Computed values

According to ωB97X-D3(BJ), the gas-phase ligand exchange Ir(C2H4)2Cp + Al(CH3)3 → Ir(C2H4)2(CH3) + Al(CH3)2Cp has a reaction entropy at 298 K and 1 bar of 20.4 J/(mol K) and a zero-point contribution to the reaction enthalpy of -2.4 kJ/mol.
At the ωB97X-D3(BJ) level, the gas-phase oxidative addition Ir(MeCp) + NH3 → IrH(MeCp)(NH2) shows a reaction entropy at 298 K and 1 bar of -170.5 J/(mol K) and a zero-point contribution to the reaction enthalpy of 7.9 kJ/mol.
According to ωB97X-D3(BJ), the gas-phase formation of Ta(SiCl3)Br4 and HBr from TaBr5 and SiHCl3 by silylation has a reaction entropy at 298 K and 1 bar of -18.7 J/(mol K) and a zero-point contribution to the reaction enthalpy of -6.7 kJ/mol.
At the ωB97X-D3(BJ) level, the gas-phase ligand exchange InCl3 + Zn(C2H5)2 → In(C2H5)Cl2 + Zn(C2H5)Cl shows a reaction entropy at 298 K and 1 bar of 9.8 J/(mol K) and a zero-point contribution to the reaction enthalpy of 2.4 kJ/mol.
According to ωB97X-D3(BJ), the gas-phase insertion reaction of SiH2 with TiBr4 giving Ti(SiH2Br)Br3 has a reaction entropy at 298 K and 1 bar of -136.9 J/(mol K) and a zero-point contribution to the reaction enthalpy of 15.3 kJ/mol.
At the ωB97X-D3(BJ) level, the gas-phase reaction HfI4 + SiH3OH → Hf(OSiH3)I3 + HI (second reactant: a molecular model of a lone silanol, in its smallest model; surface modeled: silica) shows a reaction entropy at 298 K and 1 bar of 13.1 J/(mol K) and a zero-point contribution to the reaction enthalpy of -11.3 kJ/mol.
According to ωB97X-D3(BJ), Pt(CH3)2(CO) + SiH4 → PtH(SiH3)(CH3)2(CO) (gas phase, oxidative addition) (remark: the bond is only partly broken in the product) has a reaction entropy at 298 K and 1 bar of -142.2 J/(mol K) and a zero-point contribution to the reaction enthalpy of 10.4 kJ/mol.
At the ωB97X-D3(BJ) (ωB97X-V for some structures) level, the gas-phase reaction MoCl5 + Si(NH2)4 → Mo(NHSi(NH2)3)Cl4 + HCl (second reactant: a molecular model of an amino group; surface modeled: silicon nitride) (remark: the new group bends back onto the metal, which a surface may not allow) shows a reaction entropy at 298 K and 1 bar of -32.2 J/(mol K) and a zero-point contribution to the reaction enthalpy of -8.0 kJ/mol.